Calculated properties

crystal	case	method	remark	result
reaction Al(N(CH3)2)2(CH3O)* → Al(N(CH3)2)(CH3O)* + N(CH3)2* on Al-terminated Al3Ta(110)	-	rev-vdW-DF2	-	d(Al–N) at the transition state for the bond being cleaved 2.97 Å; ν‡ (magnitude of the imaginary frequency, fixed slab) 146 cm-1; zero-point energy correction to the forward activation energy -0.07 eV
reaction Al(N(CH3)2)(CH3)* → Al(CH3)* + N(CH3)2* on Mo(321)	-	rev-vdW-DF2	-	d(Al–N) at the transition state for the bond being cleaved 2.33 Å; ν‡ (magnitude of the imaginary frequency, fixed slab) 125 cm-1; net Bader charge of the adsorbate at the transition state 0.03 e; zero-point energy correction to the forward activation energy -0.01 eV
Al(N(CH3)2)2(C5H5)* → Al(N(CH3)2)(C5H5)* + N(CH3)2* on Al3Sc(111) (Al/Sc termination)	-	rev-vdW-DF2	-	d(Al–N) at the transition state for the bond being cleaved 2.79 Å; ν‡ (magnitude of the imaginary frequency, fixed slab) 122 cm-1; net Bader charge of the adsorbate at the transition state -1.28 e; zero-point energy correction to the forward activation energy -0.06 eV
reaction Al(Me-amd)(CH3)2* → Al(CH3)2* + Me-amd* on Cu(111)	Me-amd: N,N'-dimethylacetamidinate	rev-vdW-DF2	-	d(Al–N) at the transition state for the bond being cleaved 3.46 Å; ν‡ (magnitude of the imaginary frequency, fixed slab) 36 cm-1; net Bader charge of the adsorbate at the transition state 0.02 e; zero-point energy correction to the forward activation energy -0.05 eV
dissociation of Al(iPr-AMD)(CH3)* into Al(CH3)* and iPr-AMD* on the Al/Co-terminated CoAl(110) surface	iPr-amd: N,N'-diisopropylacetamidinate	rev-vdW-DF2	-	d(Al–N) at the transition state for the bond being cleaved 2.46 Å; ν‡ (magnitude of the imaginary frequency, fixed slab) 59 cm-1; net Bader charge of the adsorbate at the transition state -0.16 e; zero-point energy correction to the forward activation energy -0.03 eV
reaction Al(N(CH3)2)* → Al* + N(CH3)2* on Al/Ni-terminated NiAl(110) precovered with 6.4 O per nm²	lateral cell area: 0.94 nm²	rev-vdW-DF2	the surface itself rearranges; the search may have missed a lower arrangement of the layer	d(Al–N) at the transition state for the bond being cleaved 3.04 Å; ν‡ (magnitude of the imaginary frequency, fixed slab) 65 cm-1; net Bader charge of the adsorbate at the transition state 0.72 e; zero-point energy correction to the forward activation energy -0.03 eV
reaction Al(Me-amd)Cl* → AlCl* + Me-amd* on Al-terminated RuAl(100)	Me-amd: N,N'-dimethylacetamidinate	rev-vdW-DF2	-	d(Al–N) at the transition state for the bond being cleaved 2.79 Å; ν‡ (magnitude of the imaginary frequency, fixed slab) 77 cm-1; net Bader charge of the adsorbate at the transition state -1.34 e; zero-point energy correction to the forward activation energy 0.01 eV
decomposition of adsorbed Al(N(CH3)2)2(Me-amd) to adsorbed Al(N(CH3)2)2 and adsorbed Me-amd on the Al/Rh-terminated (110) surface of RhAl	Me-amd: N,N'-dimethylacetamidinate	rev-vdW-DF2	the barrier may be far too high, as the path may not begin at the reactant's lowest pose	d(Al–N) at the transition state for the bond being cleaved 2.36 Å; ν‡ (magnitude of the imaginary frequency, fixed slab) 75 cm-1; net Bader charge of the adsorbate at the transition state -0.40 e; zero-point energy correction to the forward activation energy -0.06 eV
loss of the N(CH3)2 ligand from Al(N(CH3)2)I2* to form AlI2* and N(CH3)2* on the Al-terminated (110) surface of Al3Ti	-	rev-vdW-DF2	-	d(Al–N) at the transition state for the bond being cleaved 3.16 Å; ν‡ (magnitude of the imaginary frequency, fixed slab) 114 cm-1; net Bader charge of the adsorbate at the transition state -1.43 e; zero-point energy correction to the forward activation energy -0.05 eV
Al(N(CH3)2)Br* → AlBr* + N(CH3)2* on the Al-terminated γ-TiAl(110) surface	-	rev-vdW-DF2	-	d(Al–N) at the transition state for the bond being cleaved 3.39 Å; ν‡ (magnitude of the imaginary frequency, fixed slab) 66 cm-1; net Bader charge of the adsorbate at the transition state -1.12 e; zero-point energy correction to the forward activation energy -0.04 eV
N(CH3)3 transfer from adsorbed Al(N(CH3)3) to the W(110) surface leaving a bare Al adatom	-	rev-vdW-DF2	the barrier may be too low, as DFT didn't follow the whole path	d(Al–N) at the transition state for the bond being cleaved 3.17 Å; ν‡ (magnitude of the imaginary frequency, fixed slab) 59 cm-1; net Bader charge of the adsorbate at the transition state 0.70 e; zero-point energy correction to the forward activation energy -0.08 eV
reaction Al(N(CH3)2)2* → Al(N(CH3)2)* + N(CH3)2* on Al-terminated θ-CuAl2(001)	-	rev-vdW-DF2	the surface itself rearranges	d(Al–N) at the transition state for the bond being cleaved 3.64 Å; ν‡ (magnitude of the imaginary frequency, fixed slab) 59 cm-1; zero-point energy correction to the forward activation energy -0.05 eV
the reaction Al(CH3CH(CH2)CH3)(Me-amd)* → Al(CH3CH(CH2)CH3)* + Me-amd* on Al/Ir-terminated IrAl(110)	Me-amd: N,N'-dimethylacetamidinate	rev-vdW-DF2	-	d(Al–N) at the transition state for the bond being cleaved 2.68 Å; ν‡ (magnitude of the imaginary frequency, fixed slab) 148 cm-1; net Bader charge of the adsorbate at the transition state 0.49 e; zero-point energy correction to the forward activation energy 0.04 eV